Ba$_{6}$Ca$_{2}$ZnSe$_{3}$O$_{18}$ (0001) surface in No. 164; DFT-r2SCAN (remark: may be polar); γ$_{surf}$: 1.32 J/m^2
Ni2PtGa3 in Cmmm, (110) surface, no spin; DFT-PBEsol; γ$_{surf}$: 1.63 J/m^2
Nb$_{6}$I$_{13}$F (120) surface in No. 41; DFT-r2SCAN; γ$_{surf}$: 0.08 J/m^2
LiZr$_{2}$Nb$_{2}$Ge$_{2}$O (001) surface in No. 129; DFT-PBEsol; γ$_{surf}$: 0.80 J/m^2
La$_{32}$BTe$_{23}$ (103) surface in No. 82; r2SCAN+rVV10; γ$_{surf}$: 0.94 J/m^2
V$_{9}$N$_{4}$ (11-23) surface in No. 166; DFT-r2SCAN; γ$_{surf}$: 2.84 J/m^2
Ca$_{6}$RhCu$_{5}$As$_{6}$ (11-22) surface in No. 189; DFT-r2SCAN; γ$_{surf}$: 0.95 J/m^2
CaSc7V7O28(SO4) in I222, (110) surface; DFT-r2SCAN; γ$_{surf}$: 0.63 J/m^2
TiTaCN (10-11) surface in No. 186; DFT-r2SCAN; γ$_{surf}$: 2.53 J/m^2
ordered AgCoTe$_{2.5}$Se$_{0.5}$ (001) surface in No. 59; DFT-r2SCAN; γ$_{surf}$: 0.38 J/m^2
Zr$_{3}$N$_{2}$Se$_{2}$ (0001) surface in No. 166; DFT-r2SCAN; γ$_{surf}$: 0.05 J/m^2
(CO$_{2}$)(TeF$_{6}$)$_{2}$ (20-1) surface in No. 12; r2SCAN+rVV10; γ$_{surf}$: 0.13 J/m^2
Th3P4-type trihafnium tetranitride (100) surface; DFT-r2SCAN (remark: may be polar); γ$_{surf}$: 2.14 J/m^2
K$_{19}$BaO(CN$_{2}$)$_{8}$F$_{3}$ (010) surface in No. 8; r2SCAN+rVV10 (remark: may be polar); γ$_{surf}$: 0.43 J/m^2
Li$_{2}$ZnSe$_{2}$ (100) surface in No. 25; r2SCAN+rVV10; γ$_{surf}$: 0.57 J/m^2
Ni6In2O9 in R-3, (2-1-16) surface; r2SCAN+U; γ$_{surf}$: 1.02 J/m^2